Relaxed structures from a DFT study of Ru at the Σ5 (210)[001] symmetric tilt grain boundary in bcc W

They can include metastable forms and reference structures, such as a clean host or a free molecule. Learned potentials proposed many of the starting structures, and made any amorphous part.

A slab (RuW145), relaxed in r2SCAN with the first 21 atoms held:
146
Lattice="12.676 0 0 0 7.0861 0 0 0 38.6" pbc="T T F"
W 5.509 6.376 17.733
W 2.324 6.441 17.822
W 8.72 6.402 17.778
W 11.882 6.481 17.849
W 0.792 4.147 18.247
W 3.969 4.187 18.225
W 7.107 4.219 18.223
W 10.26 4.182 18.231
W 5.672 1.766 18.973
W 8.247 1.747 19.135
W 3.168 1.678 19.284
W 10.762 1.746 19.426
W 0.662 1.762 19.589
W 5.533 4.149 20.318
W 2.357 4.187 20.337
W 8.745 4.184 20.334
W 11.898 4.22 20.34
W 4.002 6.439 20.74
W 7.122 6.482 20.714
W 0.82 6.38 20.831
W 10.286 6.406 20.784
W 2.348 4.873 6.519
W 0.8 2.862 7.139
W 3.902 2.864 7.135
W 7.091 2.746 7.178
W 10.301 2.749 7.183
W 2.353 0.785 7.73
W 5.526 0.767 7.758
W 8.694 0.791 7.753
W 11.858 0.764 7.774
W 0.78 5.667 8.374
W 3.925 5.668 8.368
W 7.101 5.744 8.44
W 10.285 5.741 8.449
W 5.53 3.574 9.105
W 8.694 3.567 9.09
W 11.854 3.574 9.119
W 2.352 3.549 9.163
W 0.761 1.418 9.842
W 3.942 1.418 9.831
W 7.115 1.425 9.85
W 10.276 1.424 9.86
W 2.35 6.379 10.522
W 5.531 6.381 10.529
W 8.696 6.381 10.51
W 11.854 6.38 10.548
W 3.943 4.266 11.249
W 7.115 4.258 11.244
W 0.761 4.266 11.264
W 10.275 4.259 11.26
W 5.52 2.14 11.948
W 2.35 2.133 11.969
W 8.697 2.134 11.956
W 11.864 2.142 11.966
W 7.11 0.007 12.649
W 0.765 0.015 12.684
W 3.93 0.011 12.656
W 10.287 0.011 12.672
W 2.349 4.987 13.387
W 5.521 4.985 13.374
W 8.697 4.989 13.376
W 11.864 4.984 13.403
W 3.936 2.857 14.047
W 7.108 2.858 14.032
W 0.769 2.859 14.086
W 10.28 2.857 14.07
W 2.342 0.712 14.797
W 5.52 0.71 14.756
W 8.703 0.712 14.778
W 11.865 0.72 14.815
W 3.936 5.699 15.517
W 7.11 5.694 15.503
W 10.281 5.708 15.537
W 0.767 5.718 15.569
W 5.536 3.547 16.151
W 2.369 3.562 16.172
W 8.676 3.561 16.162
W 11.855 3.561 16.186
W 3.955 1.411 16.801
W 7.11 1.398 16.76
W 10.23 1.431 16.883
W 0.781 1.457 16.977
W 5.547 1.457 21.584
W 8.775 1.431 21.679
W 2.373 1.412 21.764
W 11.896 1.401 21.803
W 0.793 3.55 22.413
W 3.958 3.561 22.388
W 7.148 3.561 22.376
W 10.328 3.561 22.401
W 2.392 5.7 23.047
W 5.56 5.718 22.994
W 8.723 5.709 23.026
W 11.894 5.695 23.06
W 7.14 0.72 23.745
W 0.807 0.714 23.807
W 3.986 0.716 23.764
W 10.302 0.714 23.786
W 2.392 2.859 24.518
W 5.559 2.859 24.477
W 8.725 2.859 24.495
W 11.895 2.861 24.533
W 0.806 4.986 25.189
W 3.98 4.985 25.168
W 7.14 4.983 25.159
W 10.306 4.987 25.178
W 2.398 0.017 25.907
W 5.563 0.02 25.878
W 8.717 0.019 25.893
W 11.893 0.017 25.916
W 0.806 2.142 26.624
W 3.98 2.138 26.603
W 7.14 2.14 26.597
W 10.305 2.138 26.61
W 2.391 4.273 27.314
W 5.56 4.269 27.298
W 8.722 4.27 27.305
W 11.897 4.272 27.321
W 0.806 6.381 28.032
W 3.981 6.382 28.013
W 7.14 6.381 28.003
W 10.304 6.382 28.021
W 5.56 1.416 28.742
W 8.722 1.416 28.747
W 2.388 1.423 28.752
W 11.899 1.423 28.757
W 7.141 3.549 29.408
W 10.312 3.55 29.413
W 0.805 3.559 29.43
W 3.973 3.551 29.407
W 2.405 5.715 30.172
W 5.558 5.687 30.182
W 8.726 5.687 30.184
W 11.88 5.716 30.175
W 0.803 0.763 30.846
W 3.969 0.753 30.838
W 7.143 0.761 30.823
W 10.315 0.752 30.846
W 2.406 2.886 31.477
W 5.554 2.891 31.497
W 8.729 2.892 31.5
W 11.88 2.886 31.479
Ru 0.806 4.864 32.025
W 3.966 4.889 32.076
W 7.14 4.851 32.095
W 10.319 4.891 32.079

A slab (RuW145), relaxed in r2SCAN with the first 21 atoms held:
146
Lattice="12.676 0 0 0 7.0861 0 0 0 38.6" pbc="T T F"
W 5.509 6.376 17.733
W 2.324 6.441 17.822
W 8.72 6.402 17.778
W 11.882 6.481 17.849
W 0.792 4.147 18.247
W 3.969 4.187 18.225
W 7.107 4.219 18.223
W 10.26 4.182 18.231
W 5.672 1.766 18.973
W 8.247 1.747 19.135
W 3.168 1.678 19.284
W 10.762 1.746 19.426
W 0.662 1.762 19.589
W 5.533 4.149 20.318
W 2.357 4.187 20.337
W 8.745 4.184 20.334
W 11.898 4.22 20.34
W 4.002 6.439 20.74
W 7.122 6.482 20.714
W 0.82 6.38 20.831
W 10.286 6.406 20.784
W 2.33 4.878 6.507
Ru 11.85 4.855 6.599
W 0.783 2.861 7.113
W 3.875 2.881 7.129
W 10.333 2.862 7.141
W 7.103 2.756 7.172
W 2.367 0.756 7.736
W 5.529 0.794 7.748
W 8.684 0.796 7.749
W 11.846 0.754 7.75
W 0.8 5.699 8.384
W 3.941 5.677 8.366
W 10.242 5.709 8.374
W 7.108 5.761 8.455
W 5.53 3.577 9.098
W 8.692 3.575 9.104
W 2.351 3.547 9.162
W 11.861 3.556 9.153
W 0.765 1.41 9.835
W 3.948 1.422 9.831
W 10.272 1.425 9.833
W 7.109 1.431 9.851
W 2.364 6.379 10.542
W 5.531 6.384 10.522
W 8.686 6.386 10.521
W 11.849 6.381 10.542
W 3.945 4.269 11.247
W 10.273 4.271 11.248
W 0.765 4.275 11.268
W 7.111 4.264 11.251
W 5.521 2.14 11.947
W 2.349 2.137 11.967
W 8.697 2.141 11.952
W 11.864 2.142 11.966
W 7.112 0.012 12.648
W 0.765 0.02 12.685
W 3.931 0.015 12.658
W 10.288 0.017 12.668
W 2.349 4.986 13.393
W 5.522 4.988 13.374
W 8.697 4.991 13.381
W 11.864 4.987 13.4
W 3.935 2.859 14.047
W 7.11 2.86 14.032
W 0.768 2.86 14.087
W 10.28 2.861 14.066
W 2.342 0.714 14.797
W 5.521 0.712 14.759
W 8.704 0.715 14.777
W 11.865 0.721 14.813
W 3.936 5.699 15.517
W 7.111 5.696 15.503
W 10.282 5.709 15.537
W 0.767 5.718 15.568
W 5.537 3.55 16.151
W 2.369 3.561 16.174
W 8.676 3.562 16.163
W 11.855 3.562 16.184
W 3.955 1.412 16.802
W 7.111 1.399 16.759
W 10.231 1.432 16.882
W 0.779 1.457 16.977
W 5.547 1.457 21.583
W 8.775 1.432 21.678
W 2.373 1.414 21.764
W 11.896 1.403 21.804
W 0.793 3.55 22.413
W 3.957 3.564 22.391
W 7.148 3.56 22.375
W 10.329 3.563 22.403
W 2.391 5.702 23.046
W 5.56 5.719 22.993
W 8.724 5.71 23.025
W 11.895 5.698 23.059
W 7.14 0.721 23.748
W 0.807 0.716 23.808
W 3.986 0.717 23.765
W 10.302 0.715 23.786
W 2.392 2.861 24.519
W 5.559 2.86 24.475
W 8.725 2.859 24.493
W 11.895 2.863 24.534
W 0.806 4.989 25.187
W 3.978 4.988 25.173
W 7.14 4.982 25.154
W 10.308 4.99 25.183
W 2.397 0.018 25.908
W 5.563 0.02 25.876
W 8.717 0.019 25.89
W 11.894 0.017 25.918
W 0.806 2.146 26.627
W 3.979 2.137 26.605
W 7.141 2.141 26.594
W 10.305 2.137 26.611
W 2.387 4.272 27.313
W 5.557 4.27 27.294
W 8.725 4.271 27.3
W 11.9 4.271 27.319
W 0.806 6.385 28.035
W 3.966 6.384 28.03
W 7.14 6.382 27.98
W 10.319 6.385 28.038
W 2.384 1.431 28.742
W 5.556 1.408 28.736
W 8.726 1.408 28.74
W 11.903 1.432 28.747
W 7.142 3.542 29.397
W 3.974 3.552 29.415
W 10.311 3.551 29.419
W 0.805 3.596 29.458
W 2.375 5.715 30.174
W 5.562 5.682 30.166
W 8.722 5.683 30.168
W 11.91 5.715 30.177
W 7.143 0.742 30.817
W 0.804 0.821 30.814
W 3.945 0.769 30.845
W 10.34 0.768 30.852
W 2.448 2.905 31.448
W 5.578 2.871 31.482
W 8.705 2.872 31.485
W 11.838 2.906 31.451
W 7.14 4.8 32.106
W 4.056 4.939 32.058
W 10.23 4.939 32.061
